Simulation summary

When tetragonal Na2NiH5 [P4/mmm] is calculated with r2SCAN meta-GGA, the K0 is 33 GPa. When L21 Ru2CrGe is calculated with r2SCAN meta-GGA, the K0 is 252 GPa. We ran r2SCAN+DMFT at 600 K with a fixed double counting on Ti2TcFe [Fm-3m] and found that its share of the density of states projected onto magnetic ions at the poorer gap edge in dynamical mean-field theory (0 if there is no gap or a wide band sets it) is 0.00 %. When the (1 1 1) monoclinic LiPH2Se2 surface [C2/m] is calculated with r2SCAN meta-GGA, the surface energy γ is 0.11 J/m2.